Computed values

RPBE-D3//r2SCAN+rVV10 predicts that BuNH2 adsorbed on amorphous SiO2 with 4.1 Si-CH3 per nm² (coverage 0.69 per nm², intact) (remark: not checked against measurements; one small patch, and a learned potential made the glass) has an E<sub>ads</sub> (negative for stable adsorption) of -0.64 eV.